Simulation summary

At the r2SCAN level, Cu substituting for Ni (site 2 of 2) in Pt5Ni3 (P4/mmm) (16.7% Cu) shows a density of electronic states g(E) within roughly 0.4 eV on either side of the Fermi level of 0.888 states/eV per atom, a spin polarization near the Fermi level of -44.58 %, a net spin magnetic moment per cell of 8.204 μB and a maximum local spin moment of 1.073 μB.